Calculated properties

1. monoclinic TaWGe2Si2 (space group C2/m): r²SCAN ΔH_f -0.15 eV atom⁻¹
2. monoclinic SrGa4S7 (space group C2/c): r²SCAN ΔH_f -1.12 eV atom⁻¹
3. rhombohedral CdPbF6 (space group R-3): r²SCAN+SOC ΔH_f -2.21 eV atom⁻¹
4. trigonal MgZn5S4Se2 (space group P3m1): PBEsol+D3(BJ) ΔH_f -0.88 eV atom⁻¹
5. hexagonal Ta6GeSi2 (space group P-62m): r²SCAN ΔH_f -0.36 eV atom⁻¹
6. In4Ga3Sb7 (space group R3m): PET-OMAD-S (machine-learned potential) ΔH_f -0.08 eV atom⁻¹
7. tetragonal Cu4BP (space group P4/mmm): SevenNet-l3i5 (machine-learned potential) ΔH_f 0.09 eV atom⁻¹
8. tetragonal ordered Hf0.5Zr1.5ZnIn (space group I4mm): r²SCAN+rVV10 ΔH_f -0.33 eV atom⁻¹
9. monoclinic NaZn2AlSe3S (space group Cm): r²SCAN+D4 (remark: doubtful: it includes the strain energy of another functional's geometry) ΔH_f -1.04 eV atom⁻¹
10. orthorhombic LaAlTa2O8 (space group Cmmm): mBEEF (remark: doubtful: it includes the strain energy of another functional's geometry) ΔH_f -3.16 eV atom⁻¹
11. orthorhombic Mg3Y6Cu2Ni (space group Cmmm): HSE06 ΔH_f -0.21 eV atom⁻¹
12. tetragonal Hf2Au3Rh (space group P4mm): r²SCAN+D3(BJ) ΔH_f -0.72 eV atom⁻¹